r2SCAN+rVV10 gives Sr4Mo3O10 [I4/mmm] a bulk modulus of 172 GPa. r2SCAN predicts that BSiY [P$\bar{6}$m2] has a bulk modulus of 134 GPa. r2SCAN gives BiCHf$_2$ [P6$_3$/mmc] a bulk modulus of 136 GPa. r2SCAN predicts that AlCuGeTe$_4$ [I$\bar{4}$] has a bulk modulus of 36 GPa.